Simulation summary

MoReS<sub>2</sub>Se<sub>2</sub> (Cm, No. 8), +0.8% (100) biaxial strain by LAK -> near-Fermi-level density of states (DOS, window half-width ≈ 0.2 eV) 0.413 states/eV per atom
1T-TaSe2 (P-3m1) by rev-vdW-DF2 -> near-Fermi-level density of states (DOS, window half-width ≈ 0.2 eV) 0.514 states/eV per atom, average v<sub>F</sub> 5.324 10⁵ m/s